Computed values

formula  system  method  remark  result
Nb at the (10-13)[1-210] symmetric tilt grain boundary in hcp Ru  substituting on the most open Ru site, one solute atom per 0.67 nm²  r²SCAN  this method missed its lab check  solute segregation energy, referenced to a substitutional site in bulk Ru (negative values favour segregation) -0.59 eV
Ag at the coincidence interface of Ru(0001) with Ta-terminated WC-type TaN(0001)  one solute atom per 1.01 nm², matched at 16:13 surface cells, rotated by 13.9°, TaN strained by 2.2% and 2.2%  RPBE  not checked against measurements; an idealized interface, with no sites tried inside the TaN  energy change on moving the solute from a substitutional site in bulk Ru to the most stable segregation site -0.63 eV